{"compound": "gaseous Ni(CO)3", "system": "name: tricarbonylnickel", "method": "ωB97M-V//ωB97X-D3(BJ)", "remark": "unsure, as CCSD(T) disagrees; the double hybrid and the other functionals disagree", "adiabatic ionization potential [eV]": 7.57}
{"compound": "a-InGaZnO4 obtained at a quenching rate of 3 K ps⁻¹", "system": "Zn atom (neighbours O at 1.94, 2.04 and 2.06 Å; nearest metal Ga at 2.88 Å; 1.97 Å from the defect) at an O vacancy (charge +1; the missing O was bonded to 1 In, 1 Ga and 2 Zn; nearest metals Ga at 1.9 Å, Zn at 2.0 Å, Zn at 2.3 Å, In at 2.5 Å and Zn at 3.0 Å)", "method": "HSE06 on r2SCAN geometries", "remark": "a learned potential made the glass; this form is never the stable one in HSE06", "local s spin magnetization inside the PAW sphere [electrons]": 0.032, "p-orbital spin population in the atom's PAW sphere [electrons]": 0.033, "d-projected spin population within the atomic PAW sphere [electrons]": 0.007}
{"compound": "parallel bilayer of PtS2 on H-MoTe2 midway between AbA BcA and AbA CaB stacking", "system": "stacking listed bottom to top, anions in uppercase, layers strained to a common in-plane lattice constant", "method": "LDA", "remark": "not checked against measurements", "stacking energy referenced to AbA BcA [meV per unit cell]": 49.61, "interlayer separation measured between the facing planes of atoms [Å]": 3.119, "change in electrostatic potential from the bottom vacuum to the top vacuum [mV]": -332.6}
{"compound": "F-for-O substitution in amorphous Ga-Zn oxide with 2 Ga to every 1 Zn", "system": "site: O, original bonds: O–Ga 1.85 Å, O–Ga 1.90 Å, O–Ga 1.90 Å", "method": "HISS", "remark": "a learned potential made the glass; not checked against measurements; one site in one model", "reaction energy for filling the oxygen vacancy with ½F2 (charge state 0 → +1, Fermi level at the CBM, negative if favorable) [eV]": -3.19, "reaction energy for filling the oxygen vacancy with ½F2 (charge state +2 → +1, Fermi level at the CBM, negative if favorable) [eV]": -5.37}
{"compound": "silanol-terminated SiO2 (α-cristobalite, (101) face) with 4.9 single ≡Si–OH sites per nm²", "system": "C atom (in C6H18HfN3; bonded to 2 H, N and C; one of 2 alike) of the adsorbed product of the step O-Hf(NEtMe)3* + NH3 → O-Hf(NH2)(NEtMe)2* + HNEtMe (earlier: Hf(NEtMe)4 binds at O-H and loses NEtMe as HNEtMe), adsorbate coverage of 0.61 per nm²", "method": "r2SCAN+rVV10", "remark": "the product may have lower forms", "bond length d(C-H) [Å]": 1.10, "bond length d(C-N) [Å]": 1.46, "length of the C–C bond [Å]": 1.53, "height h above the top non-H atom of the adsorbate-free slab [Å]": 2.1}
{"compound": "amorphous In-Zn mixed oxide with a molar In-to-Zn ratio of 5:1", "system": "In atom (neighbours O at 2.08, 2.13, 2.22 and 2.22 Å; H at 1.84 Å; nearest metal Zn at 2.97 Å; 1.84 Å from the defect) at an O vacancy holding one H (charge +1; as H on metal; the missing O was bonded to 4 In; nearest metals In at 2.0 Å, In at 2.2 Å, In at 2.8 Å, In at 3.0 Å and In at 3.6 Å)", "method": "r2SCAN", "remark": "not checked against measurements; a learned potential made the glass; without the cell's charged background, about 0.2 eV higher per unit of positive charge; with the core hole its sign may differ", "initial-state In 1s core-level binding energy shift relative to the In average in the defect-free film [eV]": 0.67, "In 1s binding energy shift in the initial-state approximation, relative to the same atom without the defect [eV]": 0.31}
{"compound": "4-layer MoSe2 with AbA BcB CaC BcB stacking", "system": "site letters run upward through the stack, cations lowercase and anions uppercase", "method": "HSE06 on r2SCAN+rVV10 geometries", "remark": "not checked against measurements", "layer 1 contribution to the CBM (layers counted from the bottom) [%]": 24, "layer 2 contribution to the CBM (layers counted from the bottom) [%]": 39, "layer 3 contribution to the CBM (layers counted from the bottom) [%]": 26, "layer 4 contribution to the CBM (layers counted from the bottom) [%]": 11}
{"compound": "the reaction CH2C(C)CH* + O* → CHC(C)CH* + OH* on Mo(111)", "method": "optB88-vdW//rev-vdW-DF2", "remark": "not checked against measurements", "surface reaction energy ΔE, each adsorbate in its own cell [eV]": 0.48}
{"compound": "the gas-phase reaction CrO2 → CrO + O", "method": "a collision-limit estimate on PBE0-D3(BJ)", "remark": "not checked against measurements", "common logarithm of an upper bound on the high-pressure-limit rate constant in s⁻¹ at 200 °C": -36.3, "common logarithm of an upper bound on the high-pressure-limit rate constant in s⁻¹ at 300 °C": -27.0, "common logarithm of an upper bound on the high-pressure-limit rate constant in s⁻¹ at 400 °C": -20.5}
{"compound": "Mg3Ir", "space_group": "P6_3/mmc, No. 194", "system": "at the r2SCAN equilibrium geometry", "method": "PBEsol", "ρλ along the a axis at constant λ [×10⁻¹⁶ Ω m²]": 16.4, "ρ₀λ product along c (constant mean free path approximation) [×10⁻¹⁶ Ω m²]": 13.5, "ratio λ/⟨σ⟩ of mean free path to direction-averaged conductivity (constant λ) [×10⁻¹⁶ Ω m²]": 15.3}
{"compound": "amorphous Ga-Zn mixed oxide with a molar Ga-to-Zn ratio of 1:2", "system": "O atom (bonded to 1 Ga and 3 Zn; 3.43 Å from the defect) at an O vacancy (charge 0; the missing O was bonded to 1 Ga and 2 Zn; nearest metals Ga at 1.5 Å, Zn at 1.6 Å, Zn at 2.0 Å, Ga at 3.1 Å and Zn at 3.6 Å)", "method": "HSE06 on r2SCAN geometries", "remark": "such values missed their lab check; a learned potential made the glass", "¹⁷O C_Q [MHz]": -1.86}
{"compound": "corundum (aluminium oxide)", "system": "Ru interstitial, net spin moment: 1 μB for charge +3, 0 μB for charge +2, metastable defect configuration for charge +3", "method": "HISS", "remark": "such values missed their lab check", "reorganization energy in charge state +3, from the optimized geometry of charge state +2 [eV]": 1.16, "Huang–Rhys factor on the q = +3 potential energy surface, starting from the q = +2 structure": 13, "1D effective phonon energy ħΩ, charge +3, +3/+2 CCD [meV]": 81, "reorganization energy in charge state +2, from the optimized geometry of charge state +3 [eV]": 1.18, "Huang–Rhys factor on the q = +2 potential energy surface, starting from the q = +3 structure": 13, "1D effective phonon energy ħΩ, charge +2, +3/+2 CCD [meV]": 82}